Simulation summary

At the DFT (r2SCAN) level, Ca2MgPt3 [R-3m] shows a magnetic moment per atom of 0.0 Bohr magnetons per atom.

At the DFT (r2SCAN) level, LuCd$_{3}$ [Cmcm] shows a magnetic moment per atom of 0.0 Bohr magnetons per atom.

According to DFT (r2SCAN), BaCa$_{2}$Au$_{5}$ [Cmmm] has a magnetic moment per atom of 0.0 Bohr magnetons per atom.

At the DFT (r2SCAN) level, RbNaSiO$_{3}$ [Pc] shows a magnetic moment per atom of 0.0 Bohr magnetons per atom.

At the DFT (r2SCAN) level, CsBaSn$_{4}$ [F-43m] shows a magnetic moment per atom of 0.0 Bohr magnetons per atom.

At the DFT (r2SCAN) level, CsNbSe$_{2}$ [P6$_{3}$/mmc] shows a magnetic moment per atom of 0.0 Bohr magnetons per atom.

At the DFT (r2SCAN) level, Ga$_{2}$SiO$_{5}$ [Cmc2$_{1}$] shows a magnetic moment per atom of 0.0 Bohr magnetons per atom.

At the r2SCAN+rVV10 level, NaHgP [P6$_{3}$/mmc] shows a magnetic moment per atom of 0.0 Bohr magnetons per atom.

According to DFT (PBE), niobium monoselenide (NbSe) [P-6m2] has a magnetic moment per atom of 0.0 Bohr magnetons per atom.

At the r2SCAN+rVV10 level, Rb$_{2}$TeSe$_{4}$ [C2/m] shows a magnetic moment per atom of 0.0 Bohr magnetons per atom.

At the DFT (r2SCAN) level, Cs$_{2}$CdP$_{2}$O$_{7}$ [Pnma] shows a magnetic moment per atom of 0.0 Bohr magnetons per atom.

At the DFT (PBEsol) level, ScIrH$_{3}$ [Cmcm] shows a magnetic moment per atom of 0.0 Bohr magnetons per atom.